First-principles data

r2SCAN+rVV10 gives Sn$_{4}$GeSeTe$_{4}$ (No. 160) a calculated lowest direct bandgap of 0.358 eV.
TASK predicts that B$_{3}$As$_{2}$Sb (No. 44) (biaxially strained by -1.2% in the (010) plane) has a calculated lowest direct bandgap of 1.691 eV.
PBEsol0 gives KMgPCl$_{6}$ (No. 149) (biaxially strained by +2.4% in the (10-10) plane) a calculated lowest direct bandgap of 4.863 eV.
HSE06 gives Pb4SnS5 (I4/mmm) a calculated lowest direct bandgap of 0.454 eV.
TPSSh gives KLiS (No. 187) a calculated lowest direct bandgap of 3.641 eV.
GW (G0W0 from r2SCAN) predicts that FeRu$_{3}$Ga$_{12}$ (No. 38) (+3.6% biaxial strain in (001), no Poisson relaxation) has a calculated lowest direct bandgap of 0.641 eV.
evGW@r2SCAN gives Al$_{3}$PAs$_{2}$ (No. 119) a calculated lowest direct bandgap of 2.862 eV.
HSE06 predicts that AlB$_{5}$N$_{6}$ (No. 156) (2.5 GPa) has a calculated lowest direct bandgap of 6.396 eV.